First-principles data

Crystal & Case & Theory & Remark & Result \\
\hline
non-crystalline In–Ga–Zn oxide with [In]:[Ga]:[Zn] = 10:1:1 & O atom (bonded to 3 In and 1 Zn; 2.72 Å from the defect) at an O vacancy (charge +2; the missing O was bonded to 2 In and 1 Zn; nearest metals Zn at 1.7 Å, In at 2.5 Å, In at 2.6 Å, In at 3.4 Å and In at 3.5 Å) & LAK on r²SCAN geometries & such values missed their lab check; a learned potential made the glass & quadrupole coupling C_Q of ¹⁷O -3.58 MHz \\
amorphous In-Ga mixed oxide with a molar In-to-Ga ratio of 1:5 & O atom (bonded to 1 In and 2 Ga; to 1 In and 3 Ga without the defect; 3.62 Å from the defect) at interstitial H (charge -1; as a hydroxyl; nearest metals Ga at 2.2 Å, In at 2.6 Å, Ga at 2.8 Å, Ga at 2.8 Å and Ga at 3.1 Å) & HSE06 on r²SCAN geometries & such values missed their lab check; a learned potential made the glass; metals trap two of the electrons, and in HSE06 such forms are almost never as stable as charge +1; includes a lasting rearrangement of the glass & quadrupole coupling C_Q of ¹⁷O 5.82 MHz \\
amorphous Ga-Zn mixed oxide with a molar Ga-to-Zn ratio of 2:1 & O atom (bonded to 2 Ga and 1 Zn; 3.11 Å from the defect) at interstitial H (charge -1; as a hydroxyl; nearest metals Ga at 2.5 Å, Ga at 2.7 Å, Ga at 3.1 Å, Ga at 3.3 Å and Ga at 3.3 Å) & HSE06 on r²SCAN geometries & such values missed their lab check; a learned potential made the glass; metals trap two of the electrons; includes a lasting rearrangement of the glass & quadrupole coupling C_Q of ¹⁷O 4.42 MHz \\
non-crystalline In–Ga–Zn oxide with [In]:[Ga]:[Zn] = 4:1:1 & O atom (bonded to 2 In and 1 Ga; 3.09 Å from the defect) at interstitial H (charge -1; as a hydroxyl; nearest metals In at 2.6 Å, In at 2.6 Å, In at 2.7 Å, Ga at 3.1 Å and In at 3.1 Å) & LAK on r²SCAN geometries & such values missed their lab check; a learned potential made the glass; metals trap two of the electrons, and in HSE06 such forms are almost never as stable as charge +1; includes a lasting rearrangement of the glass & quadrupole coupling C_Q of ¹⁷O 3.14 MHz \\
non-crystalline In–Ga–Zn oxide with [In]:[Ga]:[Zn] = 5:1:3 & O atom (bonded to 3 In; 2.68 Å from the defect) at an O vacancy (charge +2; the missing O was bonded to 2 In and 2 Zn; nearest metals In at 2.1 Å, Zn at 2.4 Å, In at 2.6 Å, Zn at 2.8 Å and Zn at 2.8 Å) & LAK on r²SCAN geometries & such values missed their lab check; a learned potential made the glass; includes a lasting rearrangement of the glass & quadrupole coupling C_Q of ¹⁷O 4.43 MHz \\
non-crystalline In–Ga–Zn oxide with [In]:[Ga]:[Zn] = 2:1:2 & O atom (bonded to 3 In and 1 Zn; 3.39 Å from the defect) at an O vacancy (charge 0; the missing O was bonded to 2 In and 1 Ga; nearest metals In at 1.5 Å, In at 2.0 Å, Ga at 2.1 Å, Ga at 3.2 Å and Zn at 3.4 Å) & DFT (r2SCAN) & such values missed their lab check; a learned potential made the glass & quadrupole coupling C_Q of ¹⁷O -1.87 MHz; field-gradient asymmetry η 0.07 \\
amorphous In2O3 & O atom (bonded to 3 In; 3.83 Å from the defect) at an O vacancy with one H 2.1 Å away (charge -1; as H on metal; the missing O was bonded to 3 In; the metals nearest to the vacant site are In at 1.6 Å, In at 1.8 Å, In at 2.1 Å, In at 3.6 Å and In at 3.8 Å) & HSE06 on r²SCAN geometries & such values missed their lab check; a learned potential made the glass; it may ionize in a larger cell; metals trap two of the electrons, and in HSE06 such forms are almost never as stable as charge +1 & quadrupole coupling C_Q of ¹⁷O 5.10 MHz \\
amorphous In-Zn mixed oxide with a molar In-to-Zn ratio of 1:3 & O atom (bonded to 4 Zn; 3.88 Å from the defect) at an O vacancy holding two H (charge 0; as two H on metals; the missing O was bonded to 3 In and 1 Zn; nearest metals In at 1.7 Å, Zn at 2.3 Å, In at 2.4 Å, In at 2.7 Å and In at 3.6 Å) & LAK on r²SCAN geometries & such values missed their lab check; a learned potential made the glass & quadrupole coupling C_Q of ¹⁷O -2.45 MHz \\